Simulation summary

| Compound | System | Method | Remark | Result |
|---|---|---|---|---|
| bare monoclinic HfO2(-111) | W atom (in F5W; bonded to 5 F, and to 2 O of the surface) of the adsorbed product of the step WF6 → WF5* + F*, coverage 0.76 per nm² | HSE06 ΔSCF on r2SCAN+rVV10 geometries | its lab check passed, but had no case like this; its calibration, in a metal, may not carry over; the product may have lower forms; less sure, as electrons probably drifted into a level that the hole pulls down; functionals disagree widely; less sure for a transition metal in a compound | W 4f7/2 binding energy (referenced to the vacuum level of the adsorbate-free surface, calibrated to one measured line) 43.01 eV |
| bare W(110) | surface W atom (bonded to 10 W, and to C and O of the adsorbate; level with the adsorbate-free surface's top heavy atom; one of 2 alike) beside the adsorbed product of the step Co(C5H5)(CO)* → Co(C5H5)* + CO* (earlier: CoCp(CO)2 dissociates at its bond to CO), coverage 0.88 per nm² | PBEsol ΔSCF on r2SCAN+rVV10 geometries | its lab check passed, but had no case like this; the product may have lower forms | W 4f7/2 core-level binding energy (CLBE, Fermi-level reference, aligned to one measured peak) 31.28 eV; XPS chemical shift of W 4f7/2 from the substrate component -0.11 eV |
| clean Ir(111) | W atom (bonded to 5 Cl, and to 3 Ir of the surface) of intact adsorbed WCl5, surface coverage 0.98 nm⁻² | PBEsol ΔSCF on r2SCAN+rVV10 geometries | its lab check passed, but had no case like this; its calibration, in a metal, may not carry over; about the mean of a spin-split line; less sure for a transition metal in a compound | W 4f7/2 core-level binding energy (CLBE, Fermi-level reference, aligned to one measured peak) 32.38 eV |
| Si0.5Ge0.5(100)-(2×1), with one H on each dimer atom | W atom (in F5W; bonded to 5 F, and to Si of the surface) of the adsorbed product of the step Si-H* + WF6 → Si-WF5* + HF, coverage 0.82 per nm² | PBEsol ΔSCF on r2SCAN+rVV10 geometries | its lab check passed, but had no case like this; one random arrangement of the alloy; its calibration, in a metal, may not carry over; the product may have lower forms; less sure, as electrons probably drifted into a level that the hole pulls down; less sure for a transition metal in a compound | W 4f7/2 binding energy (referenced to the vacuum level of the adsorbate-free surface, calibrated to one measured line) 39.58 eV |